{"formula": "amorphous HfO2 with 6.7 OH per nm²", "case": "inhibitor layer of trimethoxy(propyl)silane (bound by Si(nPr)(OMe)3 + H* → SiC5H13O2* + CH4O), 1.19 nm² cell", "xc": "rev-vdW-DF2//r2SCAN+rVV10", "remark": "r2SCAN+rVV10 missed its lab check on layers' densities and losses; one patch of a glass that a learned potential made", "reaction energy per newly adsorbed molecule as the surface density rises from 0 to 0.8 molecules/nm² [eV]": -0.85, "reaction energy per newly adsorbed molecule as the surface density rises from 0.8 to 1.7 molecules/nm² [eV]": -0.91, "reaction energy per newly adsorbed molecule as the surface density rises from 1.7 to 2.5 molecules/nm² [eV]": -0.37, "reaction energy per newly adsorbed molecule as the surface density rises from 2.5 to 3.3 molecules/nm² [eV]": 0.60}